Simulation summary

* CaPb (P4/mmm): r2SCAN ρ_calc 6.98 g cm⁻³, decomposition energy (negative if stable) -44 meV per atom, cohesive energy 3.11 eV per atom, density of states at the Fermi energy 0.33 per eV per atom